First-principles data

| crystal | system | theory | remark | in-plane 2D polarization [pC/m] | effective charge per metal atom averaged over the polar displacement [e] |
|---|---|---|---|---|---|
| monolayer of SiS isostructural with SnS | relaxed from a polar start | PBEsol | not checked against measurements; the polarization's branch is taken from another method; another form is lower than the polar one | 632 | 4.2 |